Computed values

[PET-OMAD-S (machine-learned potential)] Cu3SbTe4 (space group #121): shear modulus (VRH average) = 17.11 GPa, Hill-averaged Young's modulus = 46.50 GPa, c11 = 71.31 GPa, c12 = 47.57 GPa, c13 = 46.94 GPa, c33 = 68.67 GPa
[GFN1-xTB (tight binding)] Al5NP4 (space group #44): shear modulus (VRH average) = 37.59 GPa, Hill-averaged Young's modulus = 95.98 GPa, highest zone-center phonon frequency of the computed cell = 471.1 cm-1, ν_VRH = 0.277, Vickers hardness (empirical model) = 5.676 GPa, longitudinal wave speed c_L in a polycrystal = 7.247 km/s
[HSE06 hybrid DFT] LiCdInSe3 (space group #1): shear modulus (VRH average) = 15.42 GPa, Hill-averaged Young's modulus = 40.61 GPa, ν_VRH = 0.317, longitudinal wave speed c_L in a polycrystal = 3.462 km/s, S-wave velocity of the polycrystalline material = 1.792 km/s, Debye temperature from elastic wave velocities = 198.7 K
[GFN1-xTB (tight binding)] In7P6As (space group Cm): shear modulus (VRH average) = 23.73 GPa, Hill-averaged Young's modulus = 63.53 GPa, ν_VRH = 0.339, Vickers hardness (empirical model) = 3.583 GPa
[MACE-MPA-0 (machine-learned potential)] AgBi2SbTe4 (space group #139): shear modulus (VRH average) = 14.09 GPa, Hill-averaged Young's modulus = 37.80 GPa, c11 = 90.81 GPa, c12 = 19.67 GPa, c13 = 15.04 GPa, c33 = 77.70 GPa
[PET-OMAD-S (machine-learned potential)] TiV3N (space group #123): shear modulus (VRH average) = 70.01 GPa, Hill-averaged Young's modulus = 188.0 GPa, ν_VRH = 0.343, longitudinal wave speed c_L in a polycrystal = 7.086 km/s, S-wave velocity of the polycrystalline material = 3.466 km/s, Debye temperature from elastic wave velocities = 503.0 K
[PET-OMat-S (machine-learned potential)] Hf2MoRu (space group #123): shear modulus (VRH average) = 64.25 GPa, Hill-averaged Young's modulus = 171.9 GPa, c11 = 268.1 GPa, c12 = 142.1 GPa, c13 = 124.5 GPa, c33 = 266.9 GPa
[PET-MAD-S 1.6 (machine-learned potential)] V5Sn (space group Cmmm): shear modulus (VRH average) = 66.20 GPa, Hill-averaged Young's modulus = 176.0 GPa, ν_VRH = 0.330, longitudinal wave speed c_L in a polycrystal = 6.048 km/s, S-wave velocity of the polycrystalline material = 3.050 km/s, Debye temperature from elastic wave velocities = 417.3 K
[r2SCAN meta-GGA] open-framework Si (Si24): shear modulus (VRH average) = 52.27 GPa, Hill-averaged Young's modulus = 130.0 GPa, ν_VRH = 0.243, Vickers hardness (empirical model) = 7.893 GPa, longitudinal wave speed c_L in a polycrystal = 8.467 km/s, S-wave velocity of the polycrystalline material = 4.932 km/s; vs expt.: Si (Fd-3m): shear modulus = 63.7 GPa (300 K), Young's modulus = 161 GPa (polycrystal, approximate value), microindentation hardness = 11.27 GPa, longitudinal speed of sound = 8.43 km/s (approximate), transverse speed of sound = 5.34 km/s; Si (amorphous): Poisson's ratio = 0.22 (298 K)
[SevenNet-l3i5 (machine-learned potential)] Ta5V3Mo4Os4 (space group #215): shear modulus (VRH average) = 45.29 GPa, Hill-averaged Young's modulus = 127.7 GPa, highest zone-center phonon frequency of the computed cell = 234.3 cm-1, E_mix (ref. Ta2MoOs and V2MoOs, both Fm-3m) = -7.951 meV per atom, ν_VRH = 0.410, longitudinal wave speed c_L in a polycrystal = 4.510 km/s
[PET-OMat-S (machine-learned potential)] CoNiCuAl2 (space group #156): shear modulus (VRH average) = 55.09 GPa, Hill-averaged Young's modulus = 145.6 GPa, c11 = 217.9 GPa, c12 = 110.4 GPa, c13 = 75.24 GPa, c33 = 265.8 GPa
[PET-MAD-S 1.6 (machine-learned potential)] Hf5W (space group Cmmm): shear modulus (VRH average) = 51.47 GPa, Hill-averaged Young's modulus = 131.7 GPa, highest zone-center phonon frequency of the computed cell = 165.2 cm-1, ν_VRH = 0.280, longitudinal wave speed c_L in a polycrystal = 3.453 km/s, S-wave velocity of the polycrystalline material = 1.910 km/s
[PET-MAD-S 1.6 (machine-learned potential)] Cd2Pb2P3Sb (space group #5): shear modulus (VRH average) = 19.06 GPa, Hill-averaged Young's modulus = 50.67 GPa, highest zone-center phonon frequency of the computed cell = 285.5 cm-1, ν_VRH = 0.330, longitudinal wave speed c_L in a polycrystal = 3.507 km/s, S-wave velocity of the polycrystalline material = 1.768 km/s
[PET-OMAD-S (machine-learned potential)] Pd3C (space group P6322): shear modulus (VRH average) = 66.72 GPa, Hill-averaged Young's modulus = 180.7 GPa, c11 = 287.2 GPa, c12 = 168.7 GPa, c13 = 165.4 GPa, c33 = 280.9 GPa
[SevenNet-0 (machine-learned potential)] Fe6Ga4Si5Ge3 (space group #38): shear modulus (VRH average) = 34.60 GPa, Hill-averaged Young's modulus = 95.45 GPa, highest zone-center phonon frequency of the computed cell = 393.9 cm-1, E_mix (ref. Fe3Ga2Si4 and Fe3Ga2Ge4, both Cmcm) = 1.687 meV per atom, ν_VRH = 0.380, longitudinal wave speed c_L in a polycrystal = 5.108 km/s
[PET-OMAD-S (machine-learned potential)] Zn2PN3 (space group Cmc21): shear modulus (VRH average) = 92.93 GPa, Hill-averaged Young's modulus = 238.7 GPa, ν_VRH = 0.284, longitudinal wave speed c_L in a polycrystal = 7.546 km/s, S-wave velocity of the polycrystalline material = 4.142 km/s, Debye temperature from elastic wave velocities = 629.6 K
[PET-OMAD-S (machine-learned potential)] Zr4TiZn5 (space group P4/mmm): shear modulus (VRH average) = 34.15 GPa, Hill-averaged Young's modulus = 93.02 GPa, c11 = 126.7 GPa, c12 = 102.6 GPa, c13 = 106.0 GPa, c33 = 127.1 GPa
[GGA-PBEsol] CsCaMnCl6 (space group #5): shear modulus (VRH average) = 4.97 GPa, Hill-averaged Young's modulus = 13.36 GPa, largest on-site spin moment = 3.561 μ_B, ν_VRH = 0.343, longitudinal wave speed c_L in a polycrystal = 2.874 km/s, S-wave velocity of the polycrystalline material = 1.405 km/s
[SevenNet-l3i5 (machine-learned potential)] BaSrLa8Mg2 (space group #139): shear modulus (VRH average) = 5.89 GPa, Hill-averaged Young's modulus = 16.37 GPa, highest zone-center phonon frequency of the computed cell = 157.3 cm-1, E_mix (ref. SrLa4Mg and BaLa4Mg, both P4/mmm) = -1.997 meV per atom, ν_VRH = 0.390, longitudinal wave speed c_L in a polycrystal = 2.526 km/s
[PET-OMat-S (machine-learned potential)] Fe4Si7Ge (space group #44): shear modulus (VRH average) = 58.54 GPa, Hill-averaged Young's modulus = 152.4 GPa, highest zone-center phonon frequency of the computed cell = 484.1 cm-1, E_mix (ref. FeGe2 and FeSi2, both P42/mnm) = 8.256 meV per atom, ν_VRH = 0.302, longitudinal wave speed c_L in a polycrystal = 6.760 km/s
[PET-OMat-S (machine-learned potential)] Sc6GeTe3S2 (space group #5): shear modulus (VRH average) = 36.43 GPa, Hill-averaged Young's modulus = 92.79 GPa, highest zone-center phonon frequency of the computed cell = 308.8 cm-1, E_mix (ref. Sc6GeS5 and Sc6GeTe5, both C2/m) = 42.75 meV per atom, ν_VRH = 0.274, longitudinal wave speed c_L in a polycrystal = 4.884 km/s
[PET-OMAD-S (machine-learned potential)] Ba3Mg6CuAg2In3 (space group #42): shear modulus (VRH average) = 9.19 GPa, Hill-averaged Young's modulus = 25.41 GPa, highest zone-center phonon frequency of the computed cell = 213.0 cm-1, ν_VRH = 0.382, longitudinal wave speed c_L in a polycrystal = 3.151 km/s, S-wave velocity of the polycrystalline material = 1.378 km/s
[MACE-MPA-0 (machine-learned potential)] CaMg3Zn (space group P21/m): shear modulus (VRH average) = 16.58 GPa, Hill-averaged Young's modulus = 42.57 GPa, ν_VRH = 0.284, longitudinal wave speed c_L in a polycrystal = 4.778 km/s, S-wave velocity of the polycrystalline material = 2.626 km/s, Debye temperature from elastic wave velocities = 299.5 K
[PET-MAD-S 1.6 (machine-learned potential)] YScAl4N6 (space group #6): shear modulus (VRH average) = 95.99 GPa, Hill-averaged Young's modulus = 234.4 GPa, highest zone-center phonon frequency of the computed cell = 806.8 cm-1, E_mix (ref. YSc5N6 and YAl5N6, both P2/m) = 78.76 meV per atom, ν_VRH = 0.221, longitudinal wave speed c_L in a polycrystal = 7.897 km/s